First-principles data

Compound  Space group  Theory  Remark  Formation energy [eV/atom]
HfInSeS  R3m  MACE-MPA-0 (machine-learned potential)  -  -1.04
Rb₂Sr₂AsSb  P4mm  PET-MAD-S 1.6 (machine-learned potential)  -  -0.98
zircon-type ScVO₄  -  SCAN+rVV10  -  -3.25
SrRhAs  P63/mmc  GGA-PBEsol  -  -0.79
Ba₂O₅I  C2  r²SCAN  -  -1.78
I₄BrCl  P1  rVV10  -  -0.50
SnNI  P4/nmm  rVV10  -  0.14
In₂SiGeO₇  P2₁  MACE-MPA-0+D3(BJ) (machine-learned potential)  -  -2.15
CsLiGeF6  P312  SevenNet-l3i5 (machine-learned potential)  -  -2.79
ZrMoSn₂S₈  C2/m  PET-MAD-S 1.6 (machine-learned potential)  -  -0.84
SrMg2P2O8  P-3  HSE06  -  -2.90
Mn₃Sn  Fm3̄m  r2SCAN+rVV10  not the ground state  0.03